Task: estimate the DFT-PBE result for germanium in Fm-3m, no. 225 (at a pressure of 1.5 GPa) (remark: doubtful: it includes the strain energy of another functional's geometry).
Answer: enthalpy difference with respect to the cubic diamond structure 285.9 meV/atom